First-principles data

- BaAgIn4 [Cmcm]: r2SCAN meta-GGA incompressibility 44 GPa